Simulation summary

With HSE06-D3(BJ)//r2SCAN+rVV10, we obtain for the reaction O-SiH3* + Me2NNH2 → O-SiH2(NHNMe2)* + H2 (co-reactant's ligand exchange; following O-H* + SiH3(NiPr2) → O-SiH3* + HNiPr2; the grafted Si is bonded to one O of the surface) on (101) surface of α-cristobalite SiO2 with 4.9 Q³ silanols per nm² (calculated in a cell of 1.63 square nanometers) a vacuum-referenced LUMO level of the slab after the step and desorption of any gaseous product of -1.15 eV.